Calculated properties

| formula | theory | sheet resistance [Ω/sq] | electrically active surface concentration [10¹⁹ cm⁻³] |
|---|---|---|---|
| 20 nm of Si with 4×10²⁰ cm⁻³ P on 1×10¹⁸ cm⁻³ In, after 0.008 s at 1250 °C | Our DFT code (PBEsol) | 217 | 34.8 |
| 32 nm of Si with 2×10²⁰ cm⁻³ P on 3×10¹⁸ cm⁻³ Ga, after 0.05 s at 1150 °C | VASP (LDA) | 197 | 19.4 |